Computed values

MgScRh4 [F-43m], neutral magnesium monovacancy (V_Mg), supercell of 24 atoms by v2-sregTM => electronic DOS in a window of about ±0.4 eV centered on the Fermi energy 0.896 states/eV per atom
Pb2AsI [R3m], substitutional tin on the arsenic site (Sn_As), 1 out of 7 by r²SCAN => electronic DOS in a window of about ±0.4 eV centered on the Fermi energy 0.123 states/eV per atom
ZnWO4 [P2_1/c], (001) surface plane, 5.1-Å-thick slab by HISS => theoretical band-gap energy 4.9 eV
HgGa4Sb4Te [R3m], (11-20) surface plane, 4.4-Å-thick slab by optPBE-vdW => IP 5.0 eV
In2S2Se [I4_1md], substitutional polonium on the sulfur site (Po_S), 1 out of 16 by DSH => theoretical largest gap near E_F 3.176 eV, theoretical energy of the lowest unoccupied state relative to the highest occupied state 3.176 eV
ZrSe2 [R-3m] by HSE06+D3(BJ) => V/N 24 Å3/atom
BaSrMnO4 [I4mm], substitutional iron on the manganese site (Fe_Mn), 1 out of 4 by r²SCAN => lattice parameter a 3.884 Å, cell length c 12.83 Å, doped-site bond distance d_avg, averaged over the 6 nearest neighbours 1.945 Å, relative change in volume per atom 0.794 %
Ti2Co3Ge [P6_3/mmc] by r²SCAN => electronic DOS in a window of about ±0.4 eV centered on the Fermi energy 1.038 states/eV per atom
Sn2S3, neutral Sn vacancy (6-fold site) in a sheet, 30-atom cell by TASK (remark: doubtful) => IP 6.1 eV
LaHO2 [P2_1/m] by r²SCAN => formation energy from the elements -2.8 eV atom⁻¹
Zr2PtNi [Pmn2_1] by HSE => formation energy from the elements -0.8 eV atom⁻¹
Au12AgIn3 [Amm2], neutral In vacancy (site 2 of 2), 32-atom cell, from the pure elements by PET-OMat-S (machine-learned potential) => E_f 1.0 eV